DFT results

VAl₃ (vanadium trialuminide) [I4/mmm], (2 1 3) surface plane, outer planes as cut: Al/Al/V/Al at depths of 0.0/0.4/0.7/1.1 Å, axes: 3.8 × 3.8 × 8.3 Å | rev-vdW-DF2 (remark: not checked against measurements) | E_vac − EF: 4.29 eV